First-principles data

LaNiAl2 (Pnma, No. 62); DFT-r2SCAN; net magnetic moment μ: 0.00 μB/atom
Th2ZrO6 (Cm, No. 8); DFT-HSE06; theoretical band gap Eg: 5.44 eV
Na2AuAs (Cmcm, No. 63); r2SCAN+rVV10; calculated density: 6.01 g/cm^3; atomisation energy per atom: 2.84 eV atom⁻¹
MgBeMnO4 (Pnma, No. 62); r2SCAN+U (remark: the magnetic order is undecided); maximum local magnetic moment: 2.64 Bohr magnetons; spontaneous magnetization: 0.55 T; lowest energy among non-FM spin configurations, referenced to FM: 0.6 meV per magnetic atom
HfSiO4 (I4_1/amd, No. 141); DFT-PBE; formation enthalpy: -3.14 eV atom⁻¹ [experiment: formation enthalpy -2050.6 kJ/mol (hafnon (zircon structure), 298 K, drop solution calorimetry)]
Li8HfO6 (R-3, No. 148); DFT-r2SCAN; cell volume per atom: 8.8 Å^3/atom
scheelite-type CaSeO4; an optimally tuned hybrid with spin-orbit coupling; theoretical band gap Eg: 7.22 eV
Ba2Ti2O5 (I4/mmm); a learned potential, which relaxed it where DFT didn't; MLIP-relaxed volume: 14.32 Å^3/atom; ΔEf (MLIP-only relaxation): -3.134 eV atom⁻¹; energy above the convex hull after relaxation with a machine-learned potential alone: 84 meV atom⁻¹
W2Ni3Os3 (Pmn2_1, No. 31); DFT-PBE; net magnetic moment μ: 0.00 μB/atom
Ca3Lu2P4 (C2/m, No. 12); r2SCAN+rVV10; theoretical band gap Eg: 0.68 eV
KFe2SbO5 (R3, No. 146); r2SCAN+U; formation enthalpy: -1.66 eV atom⁻¹
CsNaPdH2 (Cmcm); evGW0; theoretical band gap Eg: 1.20 eV
YRhIn (Pnma, No. 62); DFT-r2SCAN; net magnetic moment μ: 0.00 μB/atom
RbYTe4 (P4/nbm, No. 125); DFT-HSE06; theoretical smallest direct gap: 1.58 eV
Ti2MoIn (F-43m, No. 216); DFT-r2SCAN; maximum local magnetic moment: 1.41 Bohr magnetons; spontaneous magnetization: 0.07 T; magnitude of the spin polarisation P at the Fermi energy: 8 %; lowest energy among non-FM spin configurations, referenced to FM: -40 meV per magnetic atom
Mn2GeO6 (P-31m, No. 162); DFT-r2SCAN; shear elastic modulus: 150 GPa; Young modulus: 377 GPa